{"compound": "monoclinic ZrO2", "system": "Au substituting for Zr, charge -2, spin 1/2, about C1 symmetry, nucleus: Zr with 7 O at 2.00 to 2.28 Å, 3.67 Å from the atom with the most spin", "method": "HSE", "remark": "not checked against measurements; the sign means little, as η is near 1", "quadrupolar coupling constant of ⁹¹Zr [MHz]": -23.8, "asymmetry parameter η": 0.94}